Within DFT-PBEsol, InGaS2 [Pmn21] is found to have a cell length a of 3.773 Å, a unit-cell edge length b of 4.464 Å, a lattice parameter c of 10.14 Å, a ρ_calc of 4.835 g/cc, a mean nearest-neighbour distance of 2.383 Å and a shortest interatomic contact of 2.310 Å.